First-principles data

Task: estimate the r²SCAN+rVV10 with HSE06 band edges result for C2/c Y<sub>2</sub>SiO<sub>5</sub> (11-1)/R-3c Al<sub>2</sub>O<sub>3</sub> (0001).
Answer: E<sub>v</sub>(Y<sub>2</sub>SiO<sub>5</sub>) - E<sub>v</sub>(Al<sub>2</sub>O<sub>3</sub>) 0.02 eV and E<sub>c</sub>(Y<sub>2</sub>SiO<sub>5</sub>) - E<sub>c</sub>(Al<sub>2</sub>O<sub>3</sub>) -1.62 eV

Q: What does r²SCAN+rVV10 with HSE06 band edges give for I-42d MgGeAs<sub>2</sub> (101)/I-42d AgAlSe<sub>2</sub> (101), fit 3 (remark: this method missed its lab check)?
A: The E<sub>v</sub>(MgGeAs<sub>2</sub>) - E<sub>v</sub>(AgAlSe<sub>2</sub>) is 0.57 eV and the E<sub>c</sub>(MgGeAs<sub>2</sub>) - E<sub>c</sub>(AgAlSe<sub>2</sub>) is -0.23 eV.

Q: What does r²SCAN+rVV10 with HSE06 band edges give for Cmc2<sub>1</sub> Si<sub>2</sub>N<sub>2</sub>O (110)/P-6m2 InSe (0001)?
A: The E<sub>v</sub>(Si<sub>2</sub>N<sub>2</sub>O) - E<sub>v</sub>(InSe) is -0.85 eV and the E<sub>c</sub>(Si<sub>2</sub>N<sub>2</sub>O) - E<sub>c</sub>(InSe) is 4.69 eV.

Q: What does r²SCAN+rVV10 give for Pt(111) on In2O3(01−12) (corundum structure)?
A: The equilibrium interface separation d<sub>eq</sub> is 2.11 Å.